At the optB86b-vdW on r2SCAN geometries level, dissolved Si in MoC [P-6m2] (rich limits set by the pure elements or spontaneous vacancies, ignoring other compounds) (remark: the same calculation in r2SCAN missed its lab check) shows an equilibrium E_a for Mo-vacancy-assisted diffusion from the ground-state site, Mo-rich of 9.90 eV, a Q (V_C mechanism, equilibrium, Mo-rich, from the most stable site) of 3.89 eV, a Q (V_Mo mechanism, equilibrium, C-rich, from the most stable site) of 8.54 eV and an equilibrium E_a for C-vacancy-assisted diffusion from the ground-state site, C-rich of 4.34 eV.